Computed values

gaseous PEt3, name: triethylphosphine by PBE0-D3(BJ)//ωB97X-D3(BJ) → vertical ionization energy 8.08 eV
gaseous SiMeCl2, name: dichloro(methyl)silicon by B2GP-PLYP-D3(BJ)//ωB97X-D3(BJ) (remark: not checked against measurements) → vertical ionization energy 8.44 eV, adiabatic ionization energy 7.23 eV, vertical electron affinity 1.22 eV, anion vertical detachment energy 2.88 eV
gaseous MoF4, name: molybdenum tetrafluoride by ωB97M-V//ωB97X-D3(BJ) (remark: not checked against measurements) → vertical ionization energy 10.12 eV, adiabatic ionization energy 9.56 eV, vertical electron affinity 0.52 eV, adiabatic electron affinity 2.45 eV, anion vertical detachment energy 3.81 eV
gaseous CHF2CF2, name: 1,1,2,2-tetrafluoroethyl radical by CCSD(T)//ωB97X-D3(BJ) (remark: not checked against measurements) → vertical ionization energy 10.26 eV, vertical electron affinity 0.50 eV, anion vertical detachment energy 2.62 eV
gaseous AuCl(CO), name: carbonylchlorogold by PBE0-D3(BJ)//ωB97X-D3(BJ) (remark: not checked against measurements) → vertical ionization energy 10.39 eV, adiabatic ionization energy 10.36 eV, vertical electron affinity 0.59 eV, adiabatic electron affinity 0.90 eV, anion vertical detachment energy 1.96 eV
gaseous MeOCH2CH2OMe, name: 1,2-dimethoxyethane by ωB97M-V//ωB97X-D3(BJ) → vertical ionization energy 9.87 eV, adiabatic ionization energy 8.88 eV
gaseous In(CH2SiMe3)Cl2, name: dichloro(trimethylsilylmethyl)indium by ωB97M-V//ωB97X-D3(BJ) (remark: not checked against measurements) → vertical ionization energy 9.95 eV, adiabatic ionization energy 9.16 eV, vertical electron affinity 0.17 eV, adiabatic electron affinity 1.72 eV, anion vertical detachment energy 2.70 eV
gaseous AuI2, name: gold diiodide by PBE0-D3(BJ)//ωB97X-D3(BJ) (remark: not checked against measurements) → vertical ionization energy 8.89 eV
gaseous PtHMe3, name: hydridotrimethylplatinum by ωB97M-V//ωB97X-D3(BJ) (remark: not checked against measurements) → vertical ionization energy 8.45 eV, adiabatic ionization energy 7.77 eV, vertical electron affinity 0.58 eV, adiabatic electron affinity 1.62 eV, anion vertical detachment energy 2.56 eV
gaseous TaF5(CO), name: carbonylpentafluorotantalum by PBE0-D3(BJ)//ωB97X-D3(BJ) (remark: not checked against measurements) → vertical ionization energy 13.83 eV, adiabatic ionization energy (the cation is rearranged) 11.08 eV, vertical electron affinity 0.71 eV, adiabatic electron affinity 1.91 eV, anion vertical detachment energy 3.03 eV
gaseous SiMe3(SMe), name: (methanethiolato)trimethylsilane by B2GP-PLYP-D3(BJ)//ωB97X-D3(BJ) (remark: not checked against measurements) → vertical ionization energy 8.61 eV, adiabatic ionization energy 8.30 eV
gaseous SiI3, name: triiodosilyl radical by ωB97M-V//ωB97X-D3(BJ) (remark: not checked against measurements) → vertical ionization energy 7.99 eV, vertical electron affinity 2.42 eV, adiabatic electron affinity 3.35 eV, anion vertical detachment energy 3.77 eV